Calculated properties

Crystal; Symmetry; Theory; Result
ZrTi₃N₄O₂; Cm; r2SCAN; V/N 11.6 Å3/atom
YZnBC; P4/nmm; HSE06; "elastic stiffness constant C33 270.0 GPa; elastic stiffness constant C44 67.56 GPa; Poisson's ratio ν_H in the Hill approximation 0.236; longitudinal wave velocity of the polycrystalline aggregate 6.358 km s⁻¹; shear sound speed (polycrystalline) 3.735 km s⁻¹; Debye temperature Θ_D from the average sound velocity 520.3 K"
MnIrCoGe; F-43m; r2SCAN; softest optical mode frequency at q = 0 (negative if unstable) 179.3 cm⁻¹
Ta₂W₂Cu; C2/m; r2SCAN; "density ρ 16.37 g cm⁻³; mean NN distance 2.700 Å; a-axis lattice constant 13.47 Å; b-axis lattice constant 4.428 Å; lattice constant c 2.711 Å; lattice angle β of the conventional cell 95.78 deg"